DFT results

- B₂Ni₅O₁₀Sn (Pnma): r2SCAN+U shear modulus of elasticity 82.5 GPa, modulus of elasticity 215 GPa, ν 0.30, crystal density 5.63 g/cc, modulus of hydrostatic compression 179 GPa, Ranganathan–Ostoja-Starzewski anisotropy index 0.54
- Y5ScIn4 (P4/mmm): r²SCAN electric field gradient (EFG) V_zz at scandium nuclei 2.58 ×10²¹ V/m², η of the EFG at Sc 0.00, magnitude of the Sc quadrupole coupling constant 13.7 MHz, highest nuclear quadrupole resonance frequency of scandium 2.94 MHz
- tungsten trioxide (Cmcm): r²SCAN shear modulus of elasticity 68.9 GPa, modulus of elasticity 181 GPa, ν 0.31, crystal density 6.88 g/cc, modulus of hydrostatic compression 152 GPa, Ranganathan–Ostoja-Starzewski anisotropy index 0.65 [measured: WO3 (P21/c): density = 7.16 g/cm³, bulk modulus = 27 GPa]
- O₅PdSrY₂ (P4/mbm): r²SCAN in-plane (ab) electron effective mass 5.3 m0, c-axis electron effective mass 3.2 m0
- C₆H₆Br₂ (P3₂21): r2SCAN+rVV10 shortest C–H distance 1.08 Å, minimum Br–Br interatomic distance 2.36 Å
- Ag₂Cl₂F₂Hg (C2/m): r2SCAN + SOC r2SCAN E_g w/ SOC 0.97 eV
- Ca₃Cu₈Ni (R-3m): r²SCAN resistivity–mean free path product along the worst axis 14.8 ×10⁻¹⁶ Ω m²
- rhombohedral AlBiO₃ (R3c): r²SCAN number of electrons in occupied 2p states per O atom 5.1, mean energy of the filled oxygen 2p states measured from the valence band edge -2.59 eV
- Y2GeSe (R-3m): r2SCAN+rVV10 resistivity–mean free path product along the worst axis 76.9 ×10⁻¹⁶ Ω m²
- AgPdSe₃ (C2/m): HSE06 calculated electronic band gap 0.00 eV
- YPaV2O8 (I-4m2): r²SCAN T_Curie 17 K, T_ord (mean field) 23 K, T_CW 23 K, energy width of the spin-wave spectrum 10 meV, spin-wave stiffness 27 meV Å², exchange stiffness parameter 0.14 pJ/m
- AlBaMgZn₂ (I-4m2): r²SCAN saturation magnetic polarisation J_s 0.045 T, spin polarisation P(E_F) 10 %
- Cl₆MnTc (C2): r2SCAN+U+rVV10 energy above the hull (EAH) 0.0 meV per atom, crystal density 3.15 g/cc
- Al₂ScZr₉ (P4/mmm): r²SCAN Sc 3d PDOS at E_F (states/eV/Sc atom) 0.90, Zr 4d PDOS at E_F (states/eV/Zr atom) 1.03, Al 3p PDOS at E_F (states/eV/Al atom) 0.38
- GaPt₄Rh₇ (P-1): r²SCAN Fermi-level DOS including spin-orbit effects 1.22 per eV per atom
- La₃Ni₆PtRh₂ (R-3m): r²SCAN number of electrons in occupied 5d states per La atom 2.4, occupied La 5d band centre relative to E_F -2.95 eV, number of electrons in occupied 4f states per La atom 0.3, occupied La 4f band centre relative to E_F -2.03 eV, number of electrons in occupied 3d states per Ni atom 8.8, occupied Ni 3d band centre relative to E_F -1.82 eV
- CaCeO₂Te (I4mm): r²SCAN number of electrons in occupied 5d states per Ce atom 1.6, mean energy of the filled cerium 5d states measured from the valence band edge -3.82 eV, number of electrons in occupied 4f states per Ce atom 1.0, mean energy of the filled cerium 4f states measured from the valence band edge -2.12 eV, number of electrons in occupied 2p states per O atom 4.8, mean energy of the filled oxygen 2p states measured from the valence band edge -3.53 eV
- Ba3ScSb2O9 (P-3m1): r²SCAN density of states at the Fermi energy 0.11 per eV per atom
- AsNiP (P2₁3): r²SCAN σ_abs/V for a small spherical nanoparticle in water at λ = 400–700 nm 6.8 μm²/μm³, σ_abs/V for a small spherical nanoparticle in water at λ = 700–1350 nm 1.9 μm²/μm³
- Br₉Cd₂Cs₃Sr (P-3m1): HSE06 calculated electronic band gap 3.37 eV
- ScNiZn4 (Pmma): r²SCAN hyperbolic bandwidth 0.00 eV, interband ε_2 averaged over 800–2500 nm 42
- CaK₂O₆Pu (Fm-3m): r²SCAN mean net atomic charge of K from Bader analysis 0.87 e, mean net atomic charge of Ca from Bader analysis 1.61 e, mean net atomic charge of Pu from Bader analysis 2.82 e, mean net atomic charge of O from Bader analysis -1.03 e
- RbSrInBr6 (P-31c): r2SCAN+rVV10 valence-band separation E_v1 − E_v2 0.00 eV
- LaYPt4In2 (P-6m2): r²SCAN 11 component of the elastic stiffness tensor in Voigt notation 186 GPa, 12 component of the elastic stiffness tensor in Voigt notation 115 GPa, 13 component of the elastic stiffness tensor in Voigt notation 84.3 GPa, 33 component of the elastic stiffness tensor in Voigt notation 155 GPa, 44 component of the elastic stiffness tensor in Voigt notation 40.5 GPa
- AgI₄LiNa₂ (Pmn2₁): r2SCAN+rVV10 V/N 37.9 Å3/atom
- F₃In₂ (C2/m): r²SCAN 11 component of the elastic stiffness tensor in Voigt notation 48.7 GPa, 12 component of the elastic stiffness tensor in Voigt notation 21.7 GPa, 13 component of the elastic stiffness tensor in Voigt notation 28.5 GPa, 22 component of the elastic stiffness tensor in Voigt notation 98.1 GPa, 23 component of the elastic stiffness tensor in Voigt notation 26.9 GPa, 33 component of the elastic stiffness tensor in Voigt notation 57.9 GPa
- InMgSrZn₂ (Imm2): r²SCAN number of electrons in occupied 3d states per Zn atom 10, occupied Zn 3d band centre relative to E_F -7.31 eV, number of electrons in occupied 5s states per In atom 1.7, occupied In 5s band centre relative to E_F -5.45 eV, number of electrons in occupied 5p states per In atom 3.4, occupied In 5p band centre relative to E_F -1.82 eV
- Cs₂O₄Rb₂Rh (C2/m): r²SCAN spacing between the uppermost valence band and the next one of like spin 0.15 eV
- CsKSSe₂Sn (C2/m): r2SCAN+rVV10 m_e* (17° from [001]) 0.50 m0, conduction-band effective mass along b 0.51 m0, m_n* at 17° to the bc-plane normal 0.85 m0
- Y5NiRh4 (P4/mmm): r²SCAN absorptive part of the interband relative permittivity at 0.5 eV 77, absorptive part of the interband relative permittivity at 0.75 eV 44, absorptive part of the interband relative permittivity at 1 eV 29, absorptive part of the interband relative permittivity at 1.25 eV 18, absorptive part of the interband relative permittivity at 1.5 eV 14, absorptive part of the interband relative permittivity at 2 eV 8.6
- ScTaGe (P4/nmm): r²SCAN magnitude of the Ta quadrupole coupling constant 599 MHz, highest nuclear quadrupole resonance frequency of tantalum 128 MHz, electric field gradient (EFG) V_zz at germanium nuclei -2.21 ×10²¹ V/m², η of the EFG at Ge 0.00, magnitude of the Ge quadrupole coupling constant 10.5 MHz, highest nuclear quadrupole resonance frequency of germanium 1.74 MHz
- C₂₁H₁₇NO (P2₁): r2SCAN+rVV10 mean net atomic charge of C from Bader analysis 0.07 e, mean net atomic charge of H from Bader analysis 0.06 e, mean net atomic charge of O from Bader analysis -1.25 e, mean net atomic charge of N from Bader analysis -1.26 e